Calculations on the (001) surface of MgIn4Ga4 (I4/mmm) (7.1 Å film) with GAM (remark: doubtful) yield a density of electronic states g(E) within roughly 0.2 eV on either side of the Fermi level of 0.243 states/eV per atom.

With rVV10, we obtain for InSiTe3 (P-31m) a lattice constant a of 7.220 Å and a c lattice constant of 7.153 Å.

With PET-OMat-S+D3(BJ) (machine-learned potential), we obtain for a sheet of rhombohedral HfS2 (hafnium disulphide) (R-3m) (1L nanosheet) a cleavage energy Ecl of 0.39 J/m².

Calculations on orthorhombic Nb-Sn compound Nb2Sn3(010) (Cmce) (10.1 Å thick) with PBEsol yield a density of electronic states g(E) within roughly 0.2 eV on either side of the Fermi level of 0.564 states/eV per atom.

With LDA, we obtain for a (111) film of MoO2 (molybdenum dioxide) (thickness ~8 Å, Se replacing the outermost O atoms) a density of electronic states g(E) within roughly 0.2 eV on either side of the Fermi level of 0.603 states/eV per atom, a spin polarisation in the vicinity of the Fermi level of -7.80 % and a largest on-site spin moment of 1.383 μB.

With r²SCAN+SOC, we obtain for a neutral Ge-on-Si antisite (site 1 of 3) in GeSi3C (R-3m) (40-atom cell) a density of electronic states g(E) within roughly 0.4 eV on either side of the Fermi level of 0.054 states/eV per atom.

Calculations on Fe6CoNi (P4/mmm) with EAM (force field) yield a mixing enthalpy with respect to Fm-3m Fe3Co and Fm-3m Fe3Ni of 0.106 meV atom⁻¹.

With PBEsol+DMFT, we obtain for tetragonal Mg-Rh-Ni compound Mg4RhNi (P4/mmm) a calculated electronic band gap of 0.00 eV.

Calculations on a sheet of monoclinic Hf2Se3Te (Pm) (2-layer-thick film) with r²SCAN+D3(BJ) (remark: doubtful) yield an electron affinity χ of 4.92 eV.

Calculations on monoclinic Hg6SeSTe4 (Cm) with AM05 yield a formation enthalpy of -0.23 eV atom⁻¹.

Calculations on Bi_Sn in trigonal niobium vanadium tin sulfide NbV2Sn2S10 (P-3m1) (1/6 substitution) with r2SCAN (remark: doubtful) yield a net magnetic moment of the simulation cell (spin only) of 7.41 μB.

Calculations on a (100) film of ScMnSi (about 8 Å thick (on the ordered crystal's own axes)) with r2SCAN yield a density of electronic states g(E) within roughly 0.2 eV on either side of the Fermi level of 0.590 states/eV per atom, a spin polarisation in the vicinity of the Fermi level of -11.79 % and a largest on-site spin moment of 3.643 μB.

Calculations on tetragonal Nb-Cr-Fe compound Nb5Cr4Fe (P4/mmm) with HSE06 (remark: doubtful: it includes the strain energy of another functional's geometry) yield a formation enthalpy of 0.34 eV atom⁻¹.

With PET-OMAD-S (machine-learned potential), we obtain for trigonal InB2P2As (P3m1) a GH of 51.84 GPa, a Hill Young's modulus EH of 132.5 GPa, a C11 of 149.8 GPa, a C12 of 48.49 GPa, a C13 of 73.97 GPa and a C33 of 234.5 GPa.

Calculations on Au substituting for Cu in MgCu2SbS4 (I-42m) (1 in 8) with r2SCAN yield a lattice constant a of 5.576 Å, a c lattice constant of 11.09 Å, an avg. dopant–NN distance (4 neighbors) of 2.678 Å and an atomic volume change ΔΩ/Ω0 of 1.143 %.

Calculations on S_Mo (q = 0) in hexagonal titanium molybdenum tantalum sulfide TiMo2TaS8 (P-6m2) (relative to the pure elements, supercell of 36 atoms) with rVV10 yield an E_f of 5.13 eV.